Crystal; Case; Theory; Remark; Zr 3d5/2 core-level binding energy (CLBE, from the surface's pre-adsorption vacuum level, aligned to one measured peak) [eV]
clean monoclinic ZrO₂(1̄11) surface; "surface Zr atom (bonded to 6 O, and to Cl of the adsorbate; 0.9 Å below the adsorbate-free surface's top heavy atom) beside the adsorbed product of the step MoO2Cl2 → MoO2Cl* + Cl*, coverage 0.75 per nm²"; PBEsol ΔSCF on r²SCAN+rVV10 geometries; "its lab check passed, but had no case like this; its calibration, in a metal, may not carry over; the product may have lower forms; less sure for a transition metal in a compound"; 186.78